Calculated properties

compound; space group; theory; remark; result
tetragonal ScHf4Co5; #123; r2SCAN meta-GGA; metallic, and in good metals electrons carry most of the heat; "bulk over shear modulus 1.71; longitudinal sound speed 4.78 km/s; transverse sound speed 2.74 km/s; mean sound speed 3.05 km/s; Debye temperature 361 K; minimum lattice thermal conductivity 0.90 W/(m K)"
orthorhombic MgMn2O4; #74; r2SCAN+SOC; -; "magnetic anisotropy constant 0.10 MJ/m³; magnetic anisotropy energy 0.023 meV per magnetic atom"
orthorhombic BaAgIn4; #63; r2SCAN meta-GGA; -; "reflectance (450 nm) 66 %; reflectance (550 nm) 69 %; reflectance (633 nm) 73 %; reflectance (650 nm) 74 %"
trigonal Bi2Sn2S5; #164; r2SCAN+rVV10; -; "mean Bader basin volume (Bi) 22.7 Å³; mean Bader basin volume (Sn) 21.8 Å³; mean Bader basin volume (S) 27.8 Å³"
tetragonal Y2Ir3PtSi4; #115; r2SCAN meta-GGA; -; calculated band gap with spin-orbit coupling 0.00 eV
C20H28MnNa2O26; C2/m; r2SCAN+U+rVV10; -; "distance to the next valence band of its spin 0.07 eV; distance to the valence top of the other spin 1.39 eV"
Rb6Ti2O7; P21/c; r2SCAN meta-GGA; -; "mean Bader charge (Rb) 0.84 e; mean Bader charge (Ti) 2.15 e; mean Bader charge (O) -1.33 e"
tetragonal NbS; #109; r2SCAN meta-GGA; -; nearest neighbours (Nb–S) 2.51 Å
tetragonal La2Cu4AuSi3; #115; r2SCAN meta-GGA; -; "reflectance (450 nm) 49 %; reflectance (550 nm) 47 %; reflectance (633 nm) 52 %; reflectance (650 nm) 54 %"
orthorhombic Sc2HfRh3; #65; r2SCAN meta-GGA; -; "plasma frequency 5.25 eV; rms Fermi velocity 5.08 ×10⁵ m/s; resistivity times mean free path 10.0 ×10⁻¹⁶ Ω m²; lowest plasma frequency 4.83 eV; highest plasma frequency 5.58 eV; resistivity times mean free path along best axis 9.20 ×10⁻¹⁶ Ω m²"
trigonal La6Ag2Zn; #164; r2SCAN meta-GGA; -; "mean Bader basin volume (La) 29.7 Å³; mean Bader basin volume (Ag) 33.7 Å³; mean Bader basin volume (Zn) 29.0 Å³"
tetragonal Zn2AsAt; #122; HSE06 hybrid DFT; -; calculated band gap 1.61 eV
orthorhombic CaZnGa; #62; r2SCAN meta-GGA; -; "permittivity at 633 nm (ε1) 3.0; permittivity at 633 nm (ε2) 26"
orthorhombic BaSrSn; #62; r2SCAN meta-GGA; -; "mean Bader charge (Ba) 1.16 e; mean Bader charge (Sr) 1.26 e; mean Bader charge (Sn) -2.42 e"
orthorhombic LiB(OH)4; #61; r2SCAN meta-GGA; -; "nearest neighbours (H–O) 0.97 Å; nearest neighbours (B–O) 1.46 Å; nearest neighbours (Li–O) 1.93 Å"
Ag4ZnIn2; C2/m; r2SCAN meta-GGA; -; bulk modulus 78 GPa